Simulation summary

[DFT-PBEsol] In5N11Zr8 (No. 166): ρ = 6.78 g/cm3, E_hull (compound itself excluded from the hull) = 45 meV atom⁻¹, DOS at the Fermi level = 0.20 per eV per atom
[DFT (r2SCAN)] Ca4Li4S5Si2 (No. 166): atomic volume = 19.6 A^3/atom
[DFT (r2SCAN)] Tc7CN2 (P-6m2), rich: N: surface formation energy of the most favourable termination of the easiest face at the N-rich extreme = 1.83 J/m2, N-rich-limit work function ϕ of the energetically favoured termination of the easiest-to-form face = 5.59 eV
[DFT (r2SCAN)] N3Nb2Ti2 (No. 51), (010) facet: surface energy σ = 1.76 J/m2
[DFT (r2SCAN)] C2NTaTcW (No. 38), (001) facet: surface energy σ = 2.31 J/m2
[DFT (r2SCAN)] ordered Zr0.5Ti0.5Ni (No. 38): average vacancy-set energy = 1.97 eV
[r²SCAN+U] B6Fe4O13 (No. 121): net spin moment = 0.00 μB per atom
[DFT (r2SCAN)] O3SiSr (No. 194): ΔHf = -3.03 eV per atom; vs expt.: O3SiSr (C2/c): formation enthalpy -1633.9 kJ/mol (298 K)
[DFT (r2SCAN)] B8CsF32LiMg3 (No. 2): net spin moment = 0.00 μB per atom
[r²SCAN+rVV10] IInPb2Te2 (No. 63), (001) facet: surface energy σ = 0.32 J/m2
[r²SCAN+rVV10] Bi6CsGe4NiTe18 (No. 164): atomic volume = 42.1 A^3/atom
[DFT (r2SCAN)] CaNi8Zn4 (No. 139), (111) facet, no spin: surface energy σ = 1.67 J/m2